{"formula": "monoclinic LiSbS₂", "sg": "No. 15", "case": "biaxially strained by +1% in the (100) plane, cell otherwise fixed", "xc": "DFT (PBEsol)", "ΔE vs. the undeformed cell [meV per atom]": 0.904, "mean in-plane stress (negative in compression) [GPa]": 0.850}
{"formula": "tetragonal Ruddlesden-Popper Sr₃Hf₂O₇", "sg": "No. 139", "case": "(001)-plane biaxial strain: +1.6%", "xc": "DFT (r2SCAN)", "remark": "doubtful", "ΔE vs. the undeformed cell [meV per atom]": 7.309}